Simulation summary

- monoclinic WTl₂O₄ (C2): r2SCAN+rVV10 maximum acousto-optical figure of merit n⁶p²/(ρv³) for longitudinal sound waves 150.57 10⁻¹⁵ s³/kg, maximum n⁷p²/(ρv) for Brillouin scattering 816 10⁻⁹ m² s/kg, dn_avg/dP 41.56 10⁻³ per GPa, maximum stress-optic constant C 49.12 per TPa
- tetragonal Co₅Fe₄ (I4/mmm), (301)-oriented surface: r²SCAN surface formation energy 2.60 J/m²